NaNd(CO3)2 (Pmc21) by DFT-r2SCAN -> atomic volume 12.1 Å3/atom
LaIr (P63/mmc) by DFT-r2SCAN -> atomic volume 25.1 Å3/atom
WCa₃₅N₁₂Te₁₈ (P1) by r²SCANh -> atomic volume 24.9 Å3/atom
CdRb₂GeSe₄ (Fddd) by DFT-r2SCAN -> atomic volume 33.7 Å3/atom
Ni₃Ce₂Si₅ (Ibam) by DFT-r2SCAN -> atomic volume 15.6 Å3/atom
MgSr₂BaSi₂O₈ (P3̄m1) by DFT-r2SCAN -> atomic volume 13.1 Å3/atom
Zn₅Au₃Sr₂ (Ibam) by DFT-r2SCAN -> atomic volume 20.9 Å3/atom
GaCoTh (P6̄2m) by DFT-r2SCAN -> atomic volume 18.5 Å3/atom